According to r²SCAN, Sn substituting for Bi (site 1 of 2) in LiIrBi2O6 (R3) (1 in 8) has an electronic density of states near the Fermi level (within about 0.4 eV) of 0.400 states/eV per atom.
According to r²SCAN, the (110) surface of MgYPdAu (F-43m) (11.9 Å film) has an electronic density of states near the Fermi level (within about 0.2 eV) of 0.608 states/eV per atom.
According to HSE, the (11-20) surface plane of rhombohedral RbLi2BiCl6 (R-3, No. 148) (9.9 Å thick layer) (remark: doubtful: the cell's symmetry or starting geometry may have kept it from a lower structure) has a theoretical energy gap of 4.38 eV.
According to v2-sregTM, neutral antisite Ti on the W sublattice in rhombohedral Hf2WTiC4 (R3m, No. 160) (simulation box of 32 atoms) has an electronic density of states near the Fermi level (within about 0.4 eV) of 0.228 states/eV per atom.
At the r²SCAN+SOC level, the (110) surface plane of triclinic Cs2ThH2S4 (P-1, No. 2) (9.8 Å thick layer) shows an ionization energy of 4.77 eV.
According to HSE, W incorporated on the Mg sublattice in cubic Mg3N2 (magnesium nitride) (Ia-3, No. 206) (1 out of 24) (remark: doubtful) has a maximum spin magnetic moment on a single atom of 0.861 μB.
According to GGA-PBEsol, Cu incorporated on the Au sublattice in cubic Ti6PtAu (Pm-3, No. 200) (1 out of 4) has an energy of substitution of 1.41 eV.
At the mBEEF level, the (010) surface plane of monoclinic Ga6P5Sb (Cm, No. 8) (11.7 Å thick layer) shows an ionization energy of 5.21 eV.